Simulation summary

r²SCAN gives orthorhombic K2PdS2 in Cmc2_1, No. 36 a volume of 24.9 Å³ per atom.
CHGNet 0.3.0 (machine-learned potential) predicts that cubic Li2PtH6 in Fm-3m, No. 225 has a volume of 8.5 Å³ per atom.